DFT results

[HSE06-D3(BJ)//r2SCAN+rVV10] amorphous SiO2 with 4.1 OH per nm², reaction [C2H3O2]* + Ru(cymene)(chd) → [C2H3O2]Ru(cymene)* + chd (Ru(cymene)(chd) = (1,3-cyclohexadiene)(p-cymene)ruthenium) at a full inhibitor layer of acetic acid (bound by AcOH + OH* → C2H3O2* + H2O; 3.4 per nm²), 1.45 nm² cell (remark: not checked against measurements; from a constrained structure, not a true saddle; one patch of a glass that a learned potential made; the products lie above the transition state; the slab has a lower form): transition-state energy (relative to the separated reactants) = 2.34 eV
[ωB97M-V//r2SCAN+rVV10] a-Si3N4 with an areal density of 4.3 per nm² for NH2 and 4.3 per nm² for NH, reaction [C6H5S]* + Ru(tmm)(CO)3 → [C6H5S]Ru(tmm)(CO)2* + CO (Ru(tmm)(CO)3 = tricarbonyl(trimethylenemethane)ruthenium) at a full inhibitor layer of benzenethiol (bound by PhSH + NH2* → C6H5S* + NH3; 3.4 per nm²), 1.16 nm² periodic slab model (remark: not checked against measurements; a higher saddle may lie on the way; an unconfirmed saddle; its edge-sharing tetrahedra may be unusually reactive; one patch of a glass that a learned potential made; the slab has a lower form): transition-state energy (relative to the separated reactants) = 2.44 eV, activation barrier (from the adsorbed state) = 3.03 eV
[r2SCAN+rVV10] bare Ru(0001) slab, reaction [CH3O3S]* + HfCp(NMe2)3 → NMe2* + [CH3O3S]Hf(C5H5)(NMe2)2* (HfCp(NMe2)3 = (cyclopentadienyl)tris(dimethylamido)hafnium) at a full inhibitor layer of methanesulfonic acid (bound by MeSO3H → CH3SO3* + ½ H2; 5.7 per nm²), less one molecule per cell,, 1.57 nm² periodic slab model (remark: not checked against measurements; from a constrained structure, not a true saddle): transition-state energy (relative to the separated reactants) = 2.35 eV, activation barrier (from the adsorbed state) = 3.07 eV